First-principles data

1. tetragonal Ba1 Hf2 O7 Zn2 (I4/mmm): HSE theoretical energy band gap 4.63 eV
2. monoclinic Cl6 In1 Mn2 Na1 (C2/c): r2SCAN+U+rVV10 avg. spin mag. moment per Mn (own + induced) 5 μB
3. monoclinic Cl2 I4 Nb1 Rb2 (C2/m): r2SCAN+rVV10 shifted to the HSE06 gap RI at 589 nm (18° from the c axis) 2.04, n (λ = 589 nm, E at 23° to a) 2.25, refractive index for 589 nm light polarised at an angle of 21° to the b-axis 2.30
4. monoclinic Co2 Ni6 W1 (C2/m): r²SCAN saturation magnetisation μ_0M_s 0.58 T, spin polarization at the Fermi level -42 %
5. Eu2AmTaO6 (P21/c): r2SCAN shifted to the HSE06 gap long-wavelength limit of the optical refractive index n∞ 2.91, optical permittivity ε_opt 8.46, refractive index at 589 nm 1.84, Δn (long-wavelength limit) 0.686, Δn(589 nm) 0.800, direct optical absorption onset E_onset at 1 μm⁻¹ 1.21 eV
6. CsRbGd2O4 (P-6m2): r2SCAN shifted to the HSE06 gap long-wavelength limit of the optical refractive index n∞ 1.91, optical permittivity ε_opt 3.64, refractive index at 589 nm 1.94, Δn (long-wavelength limit) 0.062, Δn(589 nm) 0.066, Abbe number Vd 36
7. CsSeCN (Pnma): r2SCAN+rVV10 electron effective mass mn* (density of states) 2.7 m_0, 300 K effective density of conduction-band states NC 1.1e+20 cm⁻³, gap to the next-higher conduction band 0.00 eV, hole effective mass 3.1 m_0, valence-band density-of-states effective mass 10 m_0, NV (300 K) 8.4e+20 cm⁻³
8. hexagonal Ba5 Ca5 Sr1 (P-6m2): r²SCAN electron occupation of the 5p subshell per barium atom 6.0, Ba 5p-band center vs. EF (occupied states) -14.87 eV
9. orthorhombic Ag1 Cl5 Mn1 Tl2 (Cmc21): r2SCAN+U+rVV10 enthalpy of formation -1.19 eV per atom
10. tetragonal Ga3 Pt4 Sr2 Y1 (P-4m2): r²SCAN reflectance at 450 nm 47 %, reflectance at 550 nm 46 %, reflectance at 633 nm 54 %, reflectance at 650 nm 56 %
11. orthorhombic Cu1 La1 S2 Se1 Sr1 (Cmcm): r2SCAN+rVV10 electron m* (∥ a) 0.46 m_0, electron mass parallel to the c-axis 1.1 m_0, me* along b 1.4 m_0
12. BaAgVTe3 (P21/m): HSE theoretical energy band gap 0.53 eV
13. monoclinic Ni1 Pd8 V2 (C2/m): r²SCAN electron occupation of the 3d subshell per vanadium atom 3.7, V 3d-band center vs. EF (occupied states) -2.13 eV, electron occupation of the 3d subshell per nickel atom 8.7, Ni 3d-band center vs. EF (occupied states) -1.94 eV, electron occupation of the 4d subshell per palladium atom 9.3, Pd 4d-band center vs. EF (occupied states) -3.12 eV
14. hexagonal Ag1 Ga3 Zn3 (P63/m): r²SCAN electron occupation of the 4p subshell per gallium atom 2.3, Ga 4p-band center vs. EF (occupied states) -4.25 eV
15. monoclinic C18H6S3 (P21): r2SCAN+rVV10 b-axis hole effective mass 2.1 m_0, valence-band hole effective mass at an angle of 12° to the reciprocal axis c* 3.4 m_0, hole effective mass mh* at 12° from [100] 9.6 m_0
16. rhombohedral Bi8 Te9 (R-3m): r2SCAN+rVV10 bulk modulus B0 32 GPa